Calculated properties

| crystal | system | functional | remark | result |
|---|---|---|---|---|
| SiF4 adsorbed on hydroxylated α-Al2O3(0001), with 15.3 bridging OH per nm² | coverage 0.73 per nm², intact | r2SCAN+rVV10 | a bond of the surface opens | shortest bond from adsorbate Si to surface O 1.72 Å; shortest O-H···F hydrogen bond length, from surface H to acceptor F 1.76 Å; largest adsorption-induced change in Si-F bond length 0.121 Å |
| SiH2I2/wz-ZnO(10-10), hydroxylated (terminal OH: 3.0 nm⁻², bridging OH: 3.0 nm⁻², H2O: 3.0 nm⁻²) | coverage 0.75 per nm², intact | r2SCAN+rVV10 | at best metastable, as a reacted form is lower in r2SCAN+rVV10 | shortest bond from adsorbate Si to surface O 1.68 Å; shortest O-H···I hydrogen bond length, from surface H to acceptor I 2.59 Å; largest adsorption-induced change in I-Si bond length 0.354 Å; largest adsorption-induced change in Si-H bond length -0.011 Å |
| SiH4 on the hydroxylated (0001) surface of hexagonal La2O3 carrying 10.0 OH groups per nm² | coverage 0.83 per nm², intact | r2SCAN+rVV10 | one of several forms of this termination; the surface is metastable, as it has a lower form | shortest bond from adsorbate Si to surface O 1.94 Å; largest adsorption-induced change in Si-H bond length 0.053 Å |
| SiH2 adsorbed on amorphous SiO2 with 4.1 OH per nm² | coverage 0.69 per nm², intact | r2SCAN+rVV10 | one small patch, and a learned potential made the glass; the surface is metastable, as it has a lower form; at best metastable, as a reacted form is lower in r2SCAN+rVV10 | shortest bond from adsorbate Si to surface O 1.99 Å; largest adsorption-induced change in Si-H bond length -0.014 Å |
| trisilylamine adsorbed on bare β-Ga2O3(010) | coverage 0.73 per nm², intact | r2SCAN+rVV10 | the surface is metastable, as it has a lower form; at best metastable, as a reacted form is lower in r2SCAN+rVV10 | shortest bond from adsorbate Si to surface O 1.78 Å; shortest bond from adsorbate H to surface Ga 1.76 Å; largest adsorption-induced change in Si-H bond length 0.193 Å; largest adsorption-induced change in Si-N bond length 0.133 Å |
| SiH2(NMe2)2 adsorbed on Ru(0001), with a quarter layer of O in hcp hollows (2×2) | coverage 0.99 per nm², intact | vdW-DF2 | at best metastable, as a reacted form is lower in r2SCAN+rVV10; a bond of the surface opens | shortest bond from adsorbate Si to surface O 1.65 Å |